| crystal | space group | system | method | remark | result | measured |
|---|---|---|---|---|---|---|
| ordered InTe₀.₂₅Se₀.₅S₀.₂₅ | P3m1, #156 | - | MACE-MPA-0+D3(BJ) (machine-learned potential) | - | stiffness matrix element C44 5.18 GPa; Hill-averaged Poisson ratio 0.313 | - |
| SrGd2Se4 | I-42d | - | PBE+U | - | net magnetic moment μ 0.0 μB per atom | - |
| SrAl₂TiO₆ | P4/mmm, #123 | using the SrAl₂HfO₆ cell parameters | MACE-MPA-0 (machine-learned potential) | - | Voigt–Reuss–Hill shear modulus 97.48 GPa; VRH Young's modulus 245.6 GPa; stiffness matrix element C11 308.4 GPa; stiffness matrix element C12 127.9 GPa; stiffness matrix element C13 88.41 GPa; stiffness matrix element C33 309.7 GPa | - |
| InAlAsSb | R3m | - | SevenNet-0 (machine-learned potential) | without LO-TO splitting | highest-frequency Γ mode without LO–TO splitting 300 cm-1 | - |
| TaNb₄CN₄ | Amm2, #38 | at p = 4 GPa | r²SCAN | - | length of lattice vector a 2.862 Å; cell parameter along the b axis 2.958 Å; lattice parameter c 25.60 Å; mass density 9.509 g/cm^3; avg. NN distance rNN 2.217 Å; shortest N–neighbor distance in the first coordination shell 2.189 Å | - |
| ordered Cd₀.₅Mg₀.₅Ga₂O₄ | F4̄3m, #216 | biaxially strained by +2% in the (001) plane, cell otherwise fixed | HSE06@PBE | - | calculated direct gap Eg,dir 3.579 eV | - |
| Co5Ni3Si2Ge2 | Pmm2 | - | PET-OMat-S (machine-learned potential) | - | cell volume per atom 11 A^3/atom | - |
| ordered Na₀.₅Li₀.₅WO₂ | C2/m, #12 | +4.5% axial strain along [010] at fixed cross-section | GGA-PBEsol | - | DOS near EF (about ±0.2 eV) 0.162 states/eV per atom; uniaxial stress (tension positive) 15.97 GPa | - |
| Ti₂N₂O | Cmc2₁, #36 | -4.5% axial strain along [100] at fixed cross-section | GGA-PBE | - | strain energy 17.41 meV per atom; uniaxial stress (tension positive) -6.528 GPa | - |
| SrInGe | Pnma, #62 | uniaxial [100] strain of +3% | GGA-PBE | - | DOS near EF (about ±0.4 eV) 0.365 states/eV per atom; strain energy 4.729 meV per atom; uniaxial stress (tension positive) 1.657 GPa | - |
| ordered Hf₀.₅Ti₀.₅Cl₄ | P2, #3 | uniaxial [001] strain of -1.5% | PBE+D3(BJ) | - | cell volume per atom 26 A^3/atom | - |
| cubic GeTe | Fm-3m | - | RPBE | - | ΔEf -0.1 eV per atom | GeTe (R3m): formation enthalpy -7.8 kcal/mol (298 K) |
| ordered Cd₀.₅Zn₀.₅S₀.₇₅Se₀.₂₅ | P3m1, #156 | - | Stillinger-Weber (force field) | - | Voigt–Reuss–Hill shear modulus 39.50 GPa; VRH Young's modulus 99.92 GPa; stiffness matrix element C11 124.0 GPa; stiffness matrix element C12 45.23 GPa; stiffness matrix element C13 41.23 GPa; stiffness matrix element C33 133.8 GPa | - |
| ZnO (zinc monoxide) | - | - | PBE+D3 | - | stiffness matrix element C11 193.7 GPa; stiffness matrix element C13 120.8 GPa | C11 209 GPa (zincite, single crystal, 298 K), C13 105.1 GPa (zincite, single crystal, 298 K) |
| rock-salt TiN | Fm-3m | -1.2% uniaxial strain along [111] | GGA-PBE | - | length of lattice vector a 4.239 Å; mass density 5.396 g/cm^3; avg. NN distance rNN 2.120 Å; shortest Ti–neighbor distance in the first coordination shell 2.120 Å; d_max from Ti to its first coordination shell 2.120 Å; ⟨ε⊥⟩ 0.307 % | unstrained TiN (cubic, Fm-3m): a = 4.24 Å (298 K), density 5.44 g/cm³ (theoretical (X-ray) density) |
| WMoN2 | P-3m1 | +1% uniaxial strain along [0001], other dimensions held | rSCAN | - | calculated energy band gap 0.0 eV | - |